Computed values

Crystal & Space group & System & Method & Remark & Result \\
\hline
Cu(111), 400 °C, 100 Pa & - & - & RPBE & - & lowest exchange energy with the second layer 0.00 eV; barrier of O + H 1.06 eV \\
K2CaRuH6 & Fm-3m & (111) surface, another cut & r²SCAN+rVV10 & may be polar & surface energy 1.18 J/m2 \\
CsMgH3 & No. 166 & - & DFT-r2SCAN & - & net moment 0.00 μB/atom \\
potassium dihydrogen vanadate & No. 19 & - & DFT-HSE06 & - & calculated band gap 5.31 eV \\